First-principles data

Formula; Space group; Method; Remark; Mean Fermi velocity ⟨v_F⟩ [10⁵ m/s]
BaPt3; R-3m; HSEsol+SOC; doubtful; 5.884
L12 PtCu₃; -; r2SCAN meta-GGA; doubtful; 5.614